Simulation summary

La3N3O4Ti2 [I-4m2] by PBE -> mean electron mass 0.47 electron masses
LiAlHf2O6 [Pmm2] by PW91 -> mean electron mass 0.50 electron masses
lithium tellurite (Li2TeO3) [Cc], +1% equibiaxial strain in (100) by mBJ -> mean electron mass 1.26 electron masses
GeO4Si [Cmmm], uniaxially strained by +3% along [100] by GLLB-SC -> mean electron mass 0.39 electron masses